L12 Pt3Ag
functional: r2SCAN meta-GGA
lattice constant a: 3.969 Å
lab value: a = 3.89 Å (L1_2)

Pca2_1 ZrO2:Si with 3.12% Si on the cation sublattice and 3.12% uncompensated O vacancies on the O sublattice, fully relaxed, single Zr31SiO62 SQS
functional: r2SCAN meta-GGA
remark: not checked against measurements
lattice constant a: 5.284 Å
lattice constant b: 5.055 Å
lattice constant c: 5.058 Å

anatase cell of 8 TiO2 units in which scandium replaces 4 of the titanium atoms and 2 oxygen atoms are missing, energetically most favorable arrangement found, stress-free (C2/m), referred to the ideal anatase cell with a ≤ b
functional: DFT (PBEsol)
remark: not checked against measurements; the anatase cell is partly reconstructed
lattice constant a: 3.552 Å
lattice constant b: 3.939 Å
lattice constant c: 10.483 Å
volume per formula unit: 35.61 Å³
largest deviation of a cell angle from 90°: 13.4 degrees

MgAl2 [I41/amd]
functional: r2SCAN meta-GGA
lattice constant a: 4.149 Å
lattice constant c: 24.879 Å

polar orthorhombic (Pca21) Hf0.5Zr0.5O2 with Cr on 18.8% of the cation sites and compensating vacancies on 4.69% of the O sites, stress-free, one quasi-random Hf13Zr13Cr6O61 cell
functional: r²SCAN+rVV10
remark: not checked against measurements
lattice constant a: 5.187 Å
lattice constant b: 5.020 Å
lattice constant c: 5.042 Å

o-Hf0.5Zr0.5O2 (Pca2₁, polar) with 3.12% of O sites vacant and uncompensated, (001) layer biaxially strained by +2%, one Hf16Zr16O62 quasirandom cell, no configurational averaging
functional: r2SCAN meta-GGA
remark: not checked against measurements
lattice constant a: 5.366 Å
lattice constant b: 5.154 Å
lattice constant c: 5.002 Å

Li/Zr co-doped rocksalt GaN with 4.17% Li and 8.33% Zr on the cation sites, fully relaxed, single Ga42Zr4Li2N48 SQS
functional: DFT-LDA
remark: not checked against measurements
lattice constant a: 4.229 Å

wz-AlN:Sr,Ti with 12.5% Sr and 12.5% Ti as percentages of all cation sites, fully relaxed, single Al36Sr6Ti6N48 SQS
functional: r2SCAN meta-GGA
remark: not checked against measurements
lattice constant a: 3.243 Å
lattice constant c: 5.131 Å

layered hexagonal (held flat) Al0.75Sc0.25N with La on 16.7% of the cation sites, clamped to the wurtzite phase's (0001) plane at +1% biaxial strain, one quasi-random Al28Sc12La8N48 cell
functional: r²SCAN+rVV10
remark: not checked against measurements
lattice constant a: 3.397 Å
lattice constant c: 4.857 Å

sphalerite-type AlN with Li and Ti occupying 4.17% and 8.33% of the cation sublattice, respectively, fully relaxed, single Al42Ti4Li2N48 SQS
functional: DFT (PBEsol)
remark: not checked against measurements
lattice constant a: 4.401 Å

polar Pca2₁ phase of Hf0.5Zr0.5O2 with 12.5 cat.% Ga and compensating vacancies on 3.12% of O sites, (111) layer biaxially strained by +2%, one Hf14Zr14Ga4O62 quasirandom cell, no configurational averaging
functional: DFT (PBEsol)
remark: not checked against measurements; the polar phase is strongly distorted
lattice constant a: 5.269 Å
lattice constant b: 5.034 Å
lattice constant c: 5.113 Å

wz-GaN:Be,Zr with 8.33% Be and 8.33% Zr as percentages of all cation sites, fully relaxed, single Ga40Be4Zr4N48 SQS
functional: r²SCAN+rVV10
remark: not checked against measurements
lattice constant a: 3.189 Å
lattice constant c: 5.149 Å